Simulation summary

Rh thermal ALD on Rh(111) (precursor: RhCp(1,3-butadiene), reactant: O3), doses: 10 Pa for 2 s then 100 Pa for 10 s, with 5 s purges
functional: a mean-field microkinetic model on RPBE//rev-vdW-DF2 (worse than guessing on published processes)
remark: this model missed its lab check; the precursor already loosens a ligand as it lands; the model has no sink for the precursor's carbon, so any that stays limits growth; self-limited growth
net Rh growth per cycle (200 °C): 1.7 atoms/nm²
net Rh growth per cycle (300 °C): 1.5 atoms/nm²
net Rh growth per cycle (400 °C): 1.2 atoms/nm²